Computed values

Mo2STe3 (space group #44), -1% biaxial strain in the (010) plane by optB88-vdW => effective mass of electrons 0.68 mₑ